crystal; system; method; remark; result
amorphous ternary oxide containing indium and zinc in a mole ratio of 5 to 1; "In atom (bonded to 5 O; 3.66 Å from the defect) at an O vacancy with one H 3.7 Å away (charge -1; as H on metal; the missing O was bonded to 3 In; the metals nearest to the vacant site are In at 1.9 Å, In at 2.0 Å, In at 2.4 Å, In at 2.7 Å and Zn at 4.0 Å)"; DFT (r2SCAN); "such values missed their lab check, which had only other elements; a learned potential made the glass; the structure isn't a minimum in HSE06; it may ionize in a larger cell; metals trap two of the electrons, and in HSE06 such forms are almost never as stable as charge +1"; "indium-115 quadrupolar coupling C_Q -219 MHz; asymmetry parameter of the nuclear quadrupole interaction 0.14"
amorphous In-Zn oxide (In:Zn = 2:1); In atom (bonded to 6 O at 2.09 to 2.55 Å), defect-free, quenched sample 7; HSE06 on r2SCAN geometries; "such values missed their lab check, which had only other elements; a learned potential made the glass; the sign means little, as η is near 1"; indium-115 quadrupolar coupling C_Q -171 MHz
amorphous ternary oxide containing indium and gallium in a mole ratio of 2 to 1; "In atom (bonded to 5 O; to 6 O without the defect; 2.28 Å from the defect) at an O vacancy (charge +2; the missing O was bonded to 2 In and 1 Ga; nearest metals Ga at 2.1 Å, In at 2.3 Å, In at 2.4 Å, In at 3.4 Å and In at 3.6 Å)"; HSE06 on r2SCAN geometries; "such values missed their lab check, which had only other elements; a learned potential made the glass"; indium-115 quadrupolar coupling C_Q 117 MHz
amorphous In-Ga-Zn-O (In:Ga:Zn = 3:2:1); In atom (bonded to 6 O at 2.15 to 2.29 Å), quenched, defect-free, sample ID 7; DFT (r2SCAN); "such values missed their lab check, which had only other elements; a learned potential made the glass"; "indium-115 quadrupolar coupling C_Q -70 MHz; asymmetry parameter of the nuclear quadrupole interaction 0.68"
amorphous In-Ga oxide (In:Ga = 3:1); "In atom (bonded to 5 O; 2.66 Å from the defect) at an O vacancy holding two H (charge +2; as one H on metal and a hydroxyl; the missing O was bonded to 3 In and 1 Ga; nearest metals In at 2.1 Å, Ga at 2.2 Å, In at 2.2 Å, In at 2.5 Å and In at 3.4 Å)"; DFT (r2SCAN); "such values missed their lab check, which had only other elements; a learned potential made the glass"; "indium-115 quadrupolar coupling C_Q 288 MHz; asymmetry parameter of the nuclear quadrupole interaction 0.78"